Computed values

transition-state theory on rev-vdW-DF2//r2SCAN+rVV10 (no better than guessing on published processes) gives the initial uptake of HfI4 after the inhibitor butylphosphonic acid (100 Pa; a full layer wherever it stays) on clean ruthenium (0001) versus OH-terminated amorphous HfO2 (6.7 OH/nm²) (p_precursor = 10 Pa) (remark: this method missed its lab check on sticking probabilities; first steps on ideal surfaces, not a film's selectivity; one patch of a glass that a learned potential made; this approach missed its lab check on selectivity; uptake on HfO2 is rough; uptake on Ru(0001) may be too low) a decadic logarithm of the uptake rate ratio r(Ru(0001))/r(HfO2) at 150 °C of -43.4 and a decadic logarithm of the uptake rate ratio r(Ru(0001))/r(HfO2) at 250 °C of -35.1.